DFT results

- reaction MoCp(CO)2(NO)* → MoCp(CO)2* + NO* on Mo(321): RPBE//rev-vdW-DF2 (remark: this method puts whole depositions too far uphill) reaction energy (each species adsorbed separately) -0.42 eV